formula; symmetry; case; theory; remark; result; observed
CuZr; Cm; +1% biaxial strain in the (010) plane; GGA-PBEsol; -; "lattice constant a 6.463 Å; lattice constant b 8.078 Å; lattice constant c 5.438 Å; density 7.532 g/cm³; mean distance to the nearest neighbour 2.615 Å; shortest distance from Zr to its first shell of neighbours 2.698 Å"; unstrained CuZr (amorphous): density 7.3 g/cm³ (melt-spun metallic glass ribbon)
rhombohedral BaTiO3; R3m; -4.5% uniaxial strain along [0001]; PBE0; -; theoretical band gap 4.1 eV; BaTiO3 (P4mm): band gap 3.2 eV (undoped)
trigonal GaB5N5P; P3m1; -; LDA; -; density of states within about 0.4 eV of the Fermi level 0.250 states/eV per atom; -
trigonal ordered Al0.5Ga0.5N; P3m1; -; HSE; -; theoretical band gap 4.4 eV; -
ZrHfN2; P-6m2; on the lattice of ZrTiN2; GGA-PBEsol; -; density of states within about 0.2 eV of the Fermi level 0.228 states/eV per atom; -
kotulskite (PdTe); P63/mmc; -; GGA-PBEsol; without LO-TO splitting; highest zone-center phonon 185 cm⁻¹; -
SnGeSSe; -; sheet, +4% biaxial strain in its plane; LDA; doubtful; electron affinity 4.0 eV; -
Ge2ZnO3; C2/m; -; r²SCAN; -; "density 5.250 g/cm³; mean distance to the nearest neighbour 1.993 Å; lattice constant a 8.750 Å; lattice constant b 5.131 Å; lattice constant c 7.897 Å; β of the conventional cell 112.6 °"; -